DFT results

Y3CF5 (P-62m)
functional: PET-MAD-S 1.6 (machine-learned potential)
remark: without LO-TO splitting
maximum zone-center phonon frequency (no LO-TO splitting): 451 cm⁻¹